| formula | case | method | remark | C_Q(¹⁷O) [MHz] |
|---|---|---|---|---|
| underdense amorphous InGaZnO$_4$ of density 5.24 g/cm³ | O atom (bonded to 2 In and 2 Zn; 2.79 Å from the defect) at interstitial H (charge -1; as H on metal; nearest metals Ga at 1.6 Å, Zn at 2.4 Å, Zn at 2.4 Å, Zn at 2.8 Å and In at 3.0 Å) | LAK on r2SCAN geometries | such values missed their lab check; a learned potential made the glass; usually not the lowest form at this charge | -1.68 |